Calculated properties

DFT-r2SCAN run on Sr2TiSnO6 (Fm-3m) (remark: doubtful: it includes the strain energy of another functional's geometry) finished: formation energy = -3.00 eV/atom
SevenNet-l3i5 (machine-learned potential) run on monoclinic Nb1 O8 Ta1 Ti2 (Pm) finished: formation energy = -2.79 eV/atom
DFT-PBE run on orthorhombic O5 Ta2 (Pbam) finished: formation energy = -2.78 eV/atom [observed: O5 Ta2 (phase not stated): formation enthalpy = -2099.6 kJ/mol]
DFT-PBE run on tetragonal La1 Nb1 O8 Si2 (I-4m2) (remark: doubtful: it includes the strain energy of another functional's geometry) finished: formation energy = -2.69 eV/atom
DFT-PBEsol run on orthorhombic Bi1 Nb1 O4 (Pmn21) finished: formation energy = -2.05 eV/atom
DFT-PBEsol run on B2 CoGa (Pm-3m) (remark: doubtful: it includes the strain energy of another functional's geometry) finished: formation energy = -0.33 eV/atom [observed: formation enthalpy = -71 kJ/mol, or -0.37 eV/atom (B2)]
DFT-PBE run on tetragonal Ag1 Na1 Sc2 Se2 Te2 (P4/mmm) finished: formation energy = -0.97 eV/atom
DFT (LDA) run on cubic Cl6 Cs1 Rb1 Zr1 (F-43m) (remark: doubtful: it includes the strain energy of another functional's geometry) finished: formation energy = -2.17 eV/atom
DFT-r2SCAN run on MgScGaO4 (R3m) finished: formation energy = -2.99 eV/atom
r2SCAN+rVV10 run on cubic ordered Si0.125Ge0.875 (P-43m) (remark: doubtful: it includes the strain energy of another functional's geometry) finished: formation energy = 0.02 eV/atom
DFT-PBE run on HfTaNbN3 (Cm) finished: formation energy = -1.30 eV/atom
DFT-PBE run on orthorhombic Rh1 Ru2 (Cmcm) (remark: doubtful: it includes the strain energy of another functional's geometry) finished: formation energy = 0.01 eV/atom